gaseous HfH3Cl (name: chlorotrihydridohafnium) was studied in ωB97X-D3(BJ), where its Hf Hirshfeld charge equals 0.71 e, its Hirshfeld net atomic charge on each hydrogen equals -0.18 e and its Cl Hirshfeld charge equals -0.17 e.

Within ωB97X-D3(BJ), gaseous HfF2(NMe2) (name: (dimethylamido)difluorohafnium) is found to have a Hf Hirshfeld charge of 0.71 e, a Hirshfeld net atomic charge on each fluorine of -0.30 e, a q$_{Hirshfeld}$(NMe2) of -0.11 e, a Hirshfeld N$_{α}$ − N$_{β}$ for the Hf atom of 0.95, a Hirshfeld spin density on each fluorine atom of 0.01 and a Hirshfeld spin population on the dimethylamido ligand of 0.03.

Within ωB97X-D3(BJ), gaseous Hf(MeCp)⁺ (singlet, cation of: (methylcyclopentadienyl)hafnium) (remark: a ground state's spin is unsure) is found to have a Hf Hirshfeld charge of 0.74 e and a Hirshfeld partial charge of the methylcyclopentadienyl (MeCp) ligand of 0.26 e.

Within ωB97X-D3(BJ), gaseous HfF4(NCMe)⁻ (doublet, anion of: (acetonitrile)tetrafluorohafnium) is found to have a Hf Hirshfeld charge of 0.76 e, a minimum Hirshfeld charge on a single F atom of -0.35 e, a maximum F partial atomic charge (Hirshfeld) of -0.33 e, a Hirshfeld charge on the acetonitrile ligand of -0.39 e, a Hirshfeld N$_{α}$ − N$_{β}$ for the Hf atom of 0.09 and a lowest Hirshfeld atomic spin density among the F atoms of 0.00.

Within ωB97X-D3(BJ), gaseous HfH(NMe2)2 (name: bis(dimethylamido)hydridohafnium) is found to have a Hf Hirshfeld charge of 0.49 e, a Hirshfeld (stockholder) charge of the terminal H directly attached to the central Hf of -0.22 e, a Hirshfeld charge per dimethylamido ligand of -0.14 e, a Hirshfeld N$_{α}$ − N$_{β}$ for the Hf atom of 0.94, a Hirshfeld spin population on the terminal H atom bonded to the central Hf of 0.02 and a Hirshfeld spin population summed over the atoms of each NMe2 ligand of 0.02.

Within ωB97X-D3(BJ), gaseous HfCl2(NH3)⁺ (doublet, cation of: amminedichlorohafnium) is found to have a Hf Hirshfeld charge of 0.77 e, a Hirshfeld net atomic charge on each chlorine of -0.10 e, a net charge on the ammine ligand from Hirshfeld population analysis of 0.42 e, a Hirshfeld N$_{α}$ − N$_{β}$ for the Hf atom of 0.95, a Hirshfeld spin density on each chlorine atom of 0.01 and a Hirshfeld spin population on coordinated ammonia of 0.03.

Within ωB97X-D3(BJ), gaseous Hf(NMe2)3(OiPr)⁺ (doublet, cation of: tris(dimethylamido)(isopropoxo)hafnium) is found to have a Hf Hirshfeld charge of 0.77 e, a lowest Hirshfeld charge on a single dimethylamido ligand of -0.06 e, a most positive Hirshfeld fragment charge of a dimethylamido (NMe2) ligand of 0.40 e, a Hirshfeld charge on the isopropoxide ligand of -0.11 e, a Hirshfeld N$_{α}$ − N$_{β}$ for the Hf atom of 0.00 and a Hirshfeld spin population per dimethylamido ligand (lowest value) of 0.01.

Within ωB97X-D3(BJ), gaseous HfClBr⁻ (doublet, anion of: bromochlorohafnium) is found to have a Hf Hirshfeld charge of -0.25 e, a Cl Hirshfeld charge of -0.37 e, a Br Hirshfeld charge of -0.38 e, a Hirshfeld N$_{α}$ − N$_{β}$ for the Hf atom of 0.98, a Hirshfeld N$_{α}$ − N$_{β}$ for the Cl atom of 0.01 and a Hirshfeld N$_{α}$ − N$_{β}$ for the Br atom of 0.01.